According to PBE, TiCoGa5 (P4/mmm) (-2% strain applied along the [001] axis) has a mean ε_trans of 0.667 %.

At the PBE level, NaLiNb2O6 (R3) (-1.5% strain applied along the [0001] axis) shows a mean ε_trans of 0.349 %.